First-principles data

- hexagonal tungsten mononitride (P6̄m2, #187), (112̄0)-oriented surface, 7.1-Å-thick slab: PET-OMAD-S (machine-learned potential) γ_surf 1.91 J/m2